{"compound": "CsCl-type PdIn", "method": "r2SCAN", "volume per atom [Å^3/atom]": 17.4}
{"compound": "ScAlN2", "space_group": "P-4m2", "method": "PET-OMat-S (machine-learned potential)", "volume per atom [Å^3/atom]": 12.6}